compound & symmetry & functional & result \\
\hline
CaPdSn & P4/nmm & GGA-PBEsol & elastic stiffness c33 99.03 GPa; elastic stiffness c44 13.17 GPa; ν_VRH 0.340; longitudinal sound speed in the polycrystalline material 3.665 km/s; isotropic aggregate VS 1.804 km/s; Debye temperature from elastic constants 209.7 K \\
LaYAl2In2 & P-3m1 & r²SCAN & elastic stiffness c33 70.13 GPa; elastic stiffness c44 61.53 GPa; ħω_p (directional average) 4.039 eV; intraband plasma frequency ωp (E ∥ ab) 3.681 eV; intraband plasma energy for polarisation parallel to the c axis 4.673 eV; orientation-averaged ρλ product 17.98 10⁻¹⁶ Ω m² \\
TaTiMo3 & I4mm & GGA-PBEsol & elastic stiffness c33 362.4 GPa; elastic stiffness c44 61.27 GPa; ħω_p (directional average) 6.732 eV; intraband plasma frequency ωp (E ∥ ab) 7.185 eV; intraband plasma energy for polarisation parallel to the c axis 5.720 eV; orientation-averaged ρλ product 6.888 10⁻¹⁶ Ω m² \\
Li2SrSnTe4 & I-42m & GGA-PBEsol & elastic stiffness c33 32.97 GPa; elastic stiffness c44 12.52 GPa; Γ-point frequency of the computational cell's topmost phonon branch 317.8 cm⁻¹; ν_VRH 0.304; longitudinal sound speed in the polycrystalline material 2.980 km/s; isotropic aggregate VS 1.581 km/s \\
Mg2SSe & I-42d & GGA-PBEsol & elastic stiffness c33 64.69 GPa; elastic stiffness c44 25.10 GPa; ν_VRH 0.359; longitudinal sound speed in the polycrystalline material 5.244 km/s; isotropic aggregate VS 2.462 km/s; Debye temperature from elastic constants 285.0 K \\
Zr8AlGa & P4/m & HSE & elastic stiffness c33 126.6 GPa; elastic stiffness c44 57.85 GPa; ν_VRH 0.300; longitudinal sound speed in the polycrystalline material 4.918 km/s; isotropic aggregate VS 2.628 km/s; Debye temperature from elastic constants 314.0 K \\
BaNi3Cu2 & P6/mmm & HSE & elastic stiffness c33 187.5 GPa; elastic stiffness c44 46.11 GPa; ν_VRH 0.301; longitudinal sound speed in the polycrystalline material 4.392 km/s; isotropic aggregate VS 2.343 km/s; Debye temperature from elastic constants 312.2 K \\
ScPd2Si2 & I4/mmm & GGA-PBEsol & elastic stiffness c33 248.6 GPa; elastic stiffness c44 54.76 GPa; ν_VRH 0.365; longitudinal sound speed in the polycrystalline material 5.616 km/s; isotropic aggregate VS 2.590 km/s; Debye temperature from elastic constants 346.7 K \\